First-principles data

Crystal; Space group; Theory; Remark; Hole effective mass (harmonic mean over directions) [m0]
InGa₂BN₄; P3m1; DFT-PBE; -; 0.462
HfTiN₂Cl₂; Pmm2; DFT (LDA); doubtful; 0.396